First-principles data

MACE-MPA-0 (machine-learned potential) run on Au6PtIn in I4/mmm finished: isotropic shear modulus μ (Hill approximation) = 20.28 GPa, Young's modulus (Voigt–Reuss–Hill average) = 57.90 GPa, C11 = 154.2 GPa, C12 = 130.9 GPa, C13 = 120.3 GPa, C33 = 147.9 GPa
r2SCAN run on Pt2PdTeSe5 in Cm (remark: doubtful: it relaxed to a cell whose proportions differ from the given one's by over 8%) finished: density of states N(E) averaged over approximately EF ± 0.2 eV = 0.250 states/eV per atom, isotropic shear modulus μ (Hill approximation) = 23.91 GPa, Young's modulus (Voigt–Reuss–Hill average) = 59.66 GPa, Poisson's ratio from the Hill-averaged bulk and shear moduli = 0.247, vL (polycrystal) = 2.892 km/s, isotropic aggregate VS = 1.675 km/s